DFT results

[HSE06 on r2SCAN+rVV10 geometries] antipolar Pbca phase of Hf0.75Zr0.25O2 with Al substituted on 6.25% of the cation sites and 1.56% of the O sites vacant for charge compensation, relaxed lattice parameters and positions (zero stress), one Hf23Zr7Al2O63 SQS, no configurational averaging (remark: not checked against measurements): calculated E_gap (counting any defect levels) = 5.36 eV
[DFT-LDA] layered hexagonal GaN alloyed with In (16.7% of the cation sublattice), flat layers imposed, -3% biaxial strain relative to the wurtzite phase's (0001) plane, one Ga40In8N48 SQS cell (remark: the same calculation in HSE06 missed its lab check): calculated E_gap (counting any defect levels) = 1.23 eV
[DFT-LDA] monoclinic (P21/c) Hf0.5Zr0.5O2 with Pr on 18.8% of the cation sites and compensating vacancies on 4.69% of the O sites, stress-free, one quasi-random Hf13Zr13Pr6O61 cell (remark: not checked against measurements; the monoclinic phase is strongly distorted; 4f levels left out): calculated E_gap (counting any defect levels) = 3.58 eV
[HSE06 on r2SCAN+rVV10 geometries] an NbOI2-type monolayer of TaOClI (Cl above, I below), relaxed from a polar start (remark: not checked against measurements; it has no polar well): calculated E_gap = 1.79 eV
[DFT-LDA] polar orthorhombic (Pca21) ZrO2 with Nd on 6.25% of the cation sites and compensating vacancies on 1.56% of the O sites, clamped to the polar phase's (001) plane at 0% biaxial strain, in its own lowest orientation, one quasi-random Zr30Nd2O63 cell (remark: not checked against measurements; 4f levels left out): calculated E_gap (counting any defect levels) = 3.30 eV
[r2SCAN meta-GGA] nitrogen-doped polar orthorhombic Hf0.5Zr0.5O2 (space group Pca2_1), N on 3.12% of anion sites, compensating V_O on 1.56% of O sites, on a (111) polar-phase template at +2% epitaxial strain, in its own energetically favored orientation, one Hf16Zr16O61N2 quasirandom configuration (remark: not checked against measurements): calculated E_gap (counting any defect levels) = 3.72 eV
[DFT (PBEsol)] antipolar Pbca phase of HfO2 with Lu substituted on 6.25% of the cation sites and 1.56% of the O sites vacant for charge compensation, on a (001) polar-phase template at -2% epitaxial strain, in its own energetically favored orientation, one Hf30Lu2O63 quasirandom configuration (remark: not checked against measurements): calculated E_gap (counting any defect levels) = 3.49 eV
[DD-PBE0 on r2SCAN+rVV10 geometries] RP-structured Sr4Ti3O10, (001) film clamped to the lattice of LaNiO3, space group Cmce (remark: not checked against measurements; the Ruddlesden-Popper cell can't hold tilts that may lower it): calculated E_gap = 3.69 eV
[rev-vdW-DF2] bilayer of GaSe-type GaInTe2 (Te-Ga-In-Te from the bottom) in AbbA CaaC stacking, stacking notation starts at the bottom, capitals mark anions (remark: not checked against measurements): calculated E_gap = 0.77 eV
[HSE06 on r2SCAN+rVV10 geometries] cation-codoped polar orthorhombic HfO2 containing Sc (12.5% of cation sites) and W (6.25% of cation sites), zero pressure, single Hf26Sc4W2O64 SQS realization, lowest switching path found with all atoms free to move independently, 32 f.u.: calculated E_gap (at the transition state) = 4.14 eV
[HSE06 on r2SCAN+rVV10 geometries] NaCl-type MgO supercell (16 f.u.) with 1 Al and 1 Li substituting for Mg, minimum-energy configuration among those examined, no residual stress, sp. gr. I4/mmm (remark: not checked against measurements): calculated E_gap = 6.82 eV
[DFT (PBEsol)] cation-codoped polar orthorhombic Hf0.5Zr0.5O2 containing Sc (9.38% of cation sites) and V (9.38% of cation sites), relaxed lattice parameters and positions (zero stress), one Hf13Zr13Sc3V3O64 SQS, no configurational averaging (remark: not checked against measurements): calculated E_gap (counting any defect levels) = 1.72 eV